N4Si3, recoiling N atom, β-Si3N4 structure, off the threefold axes, bonded to 3 Si, 182-atom cell at 0 K, kicked along [-0.28 -0.4 0.68 1], 27° from pointing at a bonded neighbour, on a line that passes 0.5 Å from the N atom 2.8 Å ahead, one trajectory after a recoil of 27.1 eV; PBEsol on r2SCAN geometries (remark: not checked against measurements); potential energy over the perfect crystal's (at the trajectory's highest frame): 18.57 eV
the aqueous cleavage of the Si-N bond of Si(OSi(OH)3)(OH)2-NHSiH3 (a cluster model of nitride with silica on it) by water, 3 further explicit waters, in pure water, associative path; PBE0-D3(BJ)/SMD//B3LYP-D4 (remark: this method missed its lab check; the change with temperature is unreliable; ωB97M-V's Si-N barriers are far below those from measured etch rates); log10 of the Eyring rate per bond in s⁻¹ (80 °C, in pure water): 0.6; log10 of the Eyring rate per bond in s⁻¹ (160 °C, in pure water): 1.0
Ta on Hf's site in free-standing monolayer 1T-HfSe2; r2SCAN+rVV10 + SOC (remark: depends on the cell's size; such values missed their lab check); transition level above valence band (-1/-2): 1.13 eV; transition level below conduction band (-1/-2): -0.35 eV; transition level relative to the vacuum level (-1/-2): -4.58 eV
gaseous AlH(nPr)⁺, singlet, cation of: hydrido(propyl)aluminium; ωB97X-D3(BJ); Hirshfeld charge on the Al atom: 0.81 e; Hirshfeld charge on the lone H on the central Al: -0.08 e; Hirshfeld charge on the propyl ligand: 0.27 e
TiI4 adsorption complex on Si0.5Ge0.5(100)-(2x1) at an hydrogen coverage of one atom per dimer atom, coverage 0.82 per nm², intact; r2SCAN+rVV10 (remark: one random arrangement of the alloy); net Bader charge on the adsorbate: 0.01 e; vacuum level shift on adsorption: -0.01 eV
vacuum-separated ZrO2 (011) slab containing 8 cation layers and constructed from the monoclinic structure (space group P21/c), with 3 × (O added as a peroxide) on each face per 38 Å² cell; r2SCAN+rVV10 (remark: not checked against measurements); change from the bulk in the spacing between cation layers 1 and 2 (counted from the surface, mean of both faces): -3.1 %; change from the bulk in the spacing between cation layers 2 and 3 (counted from the surface, mean of both faces): -0.3 %; change from the bulk in the spacing between cation layers 3 and 4 (counted from the surface, mean of both faces): 2.6 %; change from the bulk in the spacing between cation layers 4 and 5 (counted from the surface, mean of both faces): -0.5 %
wurtzite AlN with In on 33.3% of the cation sites, (0001) film at 0% biaxial strain, one quasi-random Al32In16N48 cell; r2SCAN meta-GGA (remark: the same calculation in r2SCAN+rVV10 missed its lab check); optical permittivity perpendicular to c: 4.99; optical permittivity along c: 5.22
pristine Mo(110), bis(tert-butylimido)bis(dimethylamido)molybdenum adsorbed on a full inhibitor layer of butanal (bound by butanal → C4H7O* + ½ H2; 5.9 per nm²), less one molecule per cell,, 1.54 nm² cell, gas at 10 Pa; transition-state theory on r2SCAN+rVV10 (remark: not checked against measurements; with estimated vibrations); log10 of the equilibrium fractional coverage by the intact molecule, ignoring reactions (250 °C): -9.6